First-principles data

chlorine-modified amorphous InGaZnO4 (bare starting surface, 7.7 substitutions/nm², each replacing one O with 2 Cl) (1.16 nm^2 surface supercell) was studied in r2SCAN+rVV10 (remark: a rebuilt layer, which a real surface needn't reach; one patch of a glass that a learned potential made), where its mean Bader charge of lifted surface Zn bonded to 4 Cl from the added atoms, before modification equals 1.28 e and its mean q_Bader(Zn) after modification, lifted surface Zn bonded to 4 added Cl atoms equals 1.19 e.
Within HSE06, Si-site Al paired with a Cu interstitial (Al_Si–Cu_i) in α-quartz SiO2 (P3_221) (charge -1, spin 1/2, about C2 symmetry, nucleus: Si with 4 O at 1.65 to 1.72 Å and 1 Cu at 2.30 Å, 2.3 Å from the atom with the most spin) (remark: this charge is never the stable one; the isotropic part lacks core polarization) is found to have a ²⁹Si HFC A_xx (principal value of smallest magnitude) of -310 MHz, an intermediate-magnitude principal value of the ²⁹Si hyperfine tensor of -316 MHz and a ²⁹Si HF tensor principal value A_ii (largest in magnitude) of -380 MHz.